{"compound": "clean Al(100) surface after uptake of 18.9 Cl atoms/nm²", "system": "removal of one surface atom as AlCl(g), 1.27 nm^2 surface supercell", "method": "RPBE//r2SCAN+rVV10", "remark": "not checked against measurements; a rebuilt layer, which a real surface needn't reach; an upper bound", "E_removal (easiest site found, any ligands from the surface) [eV]": -0.94}
{"compound": "Si(110):H (one H per top Si atom) after 9.6 nm⁻² of the H is displaced by F", "system": "removal of one surface atom as SiF(g), 1.25 nm^2 surface supercell", "method": "rev-vdW-DF2//r2SCAN+rVV10", "remark": "not checked against measurements; an upper bound", "E_removal (easiest site found, any ligands from the surface) [eV]": 4.91}
{"compound": "hydroxylated α-phase Al2O3(0001) with 15.3 bridging OH per nm², after replacing 10.2 OH per nm² with Br", "system": "removal of one surface atom as AlBr3(g), 1.37 nm^2 surface supercell", "method": "HSE06//r2SCAN+rVV10", "remark": "not checked against measurements; a rebuilt layer, which a real surface needn't reach; an upper bound", "E_removal (easiest site found, any ligands from the surface) [eV]": 0.46}
{"compound": "bare HfO2(001) (monoclinic, rearranged, 2.8 HF adsorbed per nm²)", "system": "removal of one surface atom as H2O(g), 1.05 nm^2 surface supercell", "method": "r2SCAN+rVV10", "remark": "not checked against measurements; a rebuilt layer, which a real surface needn't reach; an upper bound", "E_removal (easiest site found, any ligands from the surface) [eV]": 2.32}